Within r²SCAN ΔSCF on r²SCAN+rVV10 geometries, a surface Zn atom (bonded to 3 O, and to N of the adsorbate; 1.5 Å below the adsorbate-free surface's top heavy atom) beside intact adsorbed SiH3(NMe2) on bare amorphous InGaZnO₄ substrate (adsorbate coverage of 0.86 per nm²) (remark: its lab check passed, but had no case like this; one small patch, and a learned potential made the glass; at best metastable, as a reacted form is lower) is found to have a XPS chemical shift of Zn 2p3/2 from the substrate component of 0.16 eV, an initial-state term of ΔE_B(Zn 2p3/2) relative to the substrate line of 0.18 eV and a Zn 2p3/2 core-level shift from the substrate line (final-state part only) of -0.02 eV.